First-principles data

crystal	symmetry	case	method	remark	result
4H-silicon carbide	P6_3mc	tantalum dopant on a carbon site, off-center Ta_C at the k site of the 4H polytype, q = +2, 1 unpaired electron, 1×10²⁰ defects cm⁻³, without phonon-carrier scattering, isotropic average	r2SCAN + T-matrix and Boltzmann transport	this method missed its lab check on dopants that give free carriers; the defect's scattering is probably a little low; leaves out scattering by the defect's spin or reorientation	relative reduction in κph (300 K) 78 %; 300 K thermal resistivity rise due to defects 8.3 m K/kW
Ag (silver)	Fm-3m	unsupported 1.19-nm-thick nanosheet with (111) faces, made, 5 atomic layers thick, top surface covered by an ordered chlorine overlayer at 6.9 atoms nm⁻², T = 300 K, current ∥ [10-1]	RPBE on rescaled r2SCAN geometries	not checked against measurements; the adsorbed atoms are so close that they probably repel and overlap	width-normalized ballistic conductance at ΔEF = -0.2 eV 10.2 G₀/nm; width-normalized ballistic conductance at ΔEF = -0.1 eV 9.96 G₀/nm; width-normalized ballistic conductance at ΔEF = +0.1 eV 9.73 G₀/nm; width-normalized ballistic conductance at ΔEF = +0.2 eV 9.33 G₀/nm
the gas-phase dissociative ionization e⁻ + Mo(CO)5(NMe3) → Mo(CO)5 + NMe3⁺ + 2 e⁻	-	-	ωB97M-V//ωB97X-D3(BJ)	not checked against measurements	thermodynamic threshold (T = 0 K) 9.02 eV
ordered Hf0.5Zr0.5O2	Pc	gallium dopant on a hafnium site complexed with a scandium dopant on a hafnium site, polar orthorhombic phase, Hf and Zr in alternate (001) planes, charge -1, spin 1/2, about C1 symmetry, nucleus: Hf with 7 O at 2.03 to 2.31 Å, 4.7 Å from the atom with the most spin	r2SCAN on HSE06 geometries	this charge is never the stable one	Voronoi spin population of the atom 0.001 electrons
Si	Fd-3m	interstitial Zr at the perfect 60° dislocation, Burgers vector 1/2⟨110⟩, line along ⟨110⟩, glide plane (111), core structure: glide set, with a 5/7 ring and its core atoms paired along the line, one defect per 15.4 Å of line	DFT (r2SCAN)	this method missed its lab check; the clean dislocation would itself be charged	defect–dislocation interaction energy at defect charge q = +1, with attraction counted as positive 1.53 eV
TiSi2 (titanium disilicide)	Cmcm	vacancy-assisted cadmium migration, substituting for Si, with an Si vacancy partner, cell setting a < c < b	DFT (r2SCAN)	not checked against measurements	solute–vacancy binding energy (positive = attractive) -0.12 eV
a bilayer of H-MoSTe (Te-Mo-S from the bottom) on H-MoSTe (S-Mo-Te from the bottom) sliding from AbA BcB to AbA CaC stacking	-	sites lettered from the bottom, anions in capitals	DFT (LDA)	not checked against measurements	C11 (2D, monolayer) 120.5 N/m; C12 (2D, monolayer) 24.9 N/m
aq. reaction producing Si(CH3)3(NH2) + SiF3(OH) from Si(CH3)3(NHSiF3) + H2O	-	undissociated species, c = 1 mol/L, pure H2O as implicit solvent only	DLPNO-CCSD(T)/CBS//B3LYP-D4 plus ωB97M-V/SMD solvation	checked against only a few measurements	reaction free energy at 25 °C -21.3 kJ mol⁻¹
sapphire (alumina)	-	carbon dopant on an oxygen site complexed with a chlorine dopant on an oxygen site, charge 0, spin 1/2, about C1 symmetry, nucleus: Cl with 4 Al at 2.15 to 2.28 Å, part of the defect, 2.62 Å from the atom with the most spin	PBEsol on HSE06 geometries	-	³⁵Cl nuclear quadrupole coupling constant e²qQ/h 13.0 MHz; Voronoi spin population of the atom 0.065 electrons
protonolysis reaction RuF5 + (CH3)3CNH2 → Ru((CH3)3CNH)F4 + HF in the gas phase	-	-	PBE0-D3(BJ)//ωB97X-D3(BJ)	the same calculation in ωB97M-V missed its lab check on transition metals' reaction enthalpies	ΔH_rxn at 298 K -132.9 kJ mol⁻¹
CHCHCHCHC adsorbed on Si-terminated HfSi(210) (axes b < c < a)	-	-	rev-vdW-DF2	-	adsorbate net charge from Bader charge analysis -2.64 e; ΔΦ (after minus before adsorption) at one adsorbate per 1.07 nm² -0.18 eV; wavenumber of the stiffest harmonic adsorbate mode 3060 1/cm
amorphous In-Ga-O with In:Ga = 1:2	-	Ga atom (bonded to 4 O; 3.05 Å from the defect) at interstitial H (charge -1; as H on metal; nearest metals In at 1.8 Å, In at 1.9 Å, Ga at 2.6 Å, Ga at 3.0 Å and Ga at 3.1 Å)	DFT (r2SCAN)	not checked against measurements; a learned potential made the glass; usually not the lowest form at this charge; includes a lasting rearrangement of the glass; without the cell's charged background, about 0.2 eV higher per unit of positive charge; with the core hole its sign may differ	initial-state Ga 1s binding energy relative to the average for gallium in the defect-free film -0.22 eV; initial-state chemical shift of the Ga 1s XPS binding energy from the same atom's defect-free value -0.34 eV